Computed values

[DD-PBE0 on HSE06 geometries] β-Si3N4, Tc incorporated on the Si sublattice (Tc_Si), charge 0, spin 1/2, about Cs symmetry, nucleus: N with 2 Si at 1.71 Å and 1 Tc at 2.02 Å, 2.02 Å from the atom with the most spin: isotropic ¹⁴N hyperfine coupling a = -5.36 MHz, axial ¹⁴N hyperfine coupling b (A∥ = a + 2b) = 0.86 MHz, quadrupole coupling eQVzz/h of ¹⁴N = -2.44 MHz, net spin on the atom (in its Voronoi cell) = 0.023 electrons